Computed values

When BeZn2S3 [Imm2] is calculated with AM05, the m_e* is 0.23 m₀. We ran HSE06 on ordered RhBiSe0.25S0.75 [R3] and found that its calculated VBM–CBM gap is 0.88 eV. We ran PBEsol on CsCuO [Cmcm] and found that its formation energy per atom is -1.00 eV per atom. When ordered Mg2Ta0.5Nb0.5N3 [C2] is calculated with r2SCAN, the a-axis lattice constant is 9.474 Å, the b lattice parameter is 6.155 Å, the unit-cell edge length c is 5.691 Å, the calculated density is 5.141 g/cc, the average nearest-neighbour interatomic distance is 2.008 Å and the conventional-cell β is 117.6 degrees. We ran WC on AuIn2 [C2/c] and found that its electronic density of states near the Fermi level (within about 0.2 eV) is 0.368 states/eV per atom. We ran rSCAN on Rb2MnCl4Br2 [I4/mmm] (constrained to the K2MnCl4Br2 lattice) and found that its largest local spin magnetic moment μ_spin is 3.114 μ_B. When Ca4Au [Pm-3m] is calculated with PBEsol, the intrinsic resistivity at 300 K is 18.9 micro-ohm cm. We ran r2SCAN+SOC on Au3InSnBi [R3] (+5.4% shear strain between [11-20] and [1-100]) and found that its electronic density of states near the Fermi level (within about 0.2 eV) is 0.364 states/eV per atom.